First-principles data

With r²SCAN, we obtain for Y3Sc3IrGe2 in Amm2 a d ln M/d ln V of 0.38 and a modulus of hydrostatic compression of 84.5 GPa. With r²SCAN, we obtain for Zr2Mn5B4 in Fmmm a d ln M/d ln V of 2.48 and a modulus of hydrostatic compression of 161 GPa. Calculations on W2CrIr9 in P4/mmm with r²SCAN yield a d ln M/d ln V of 1.18 and a modulus of hydrostatic compression of 342 GPa. Calculations on MnCo5Al6 in Cmmm with r²SCAN yield a d ln M/d ln V of 1.77 and a modulus of hydrostatic compression of 163 GPa.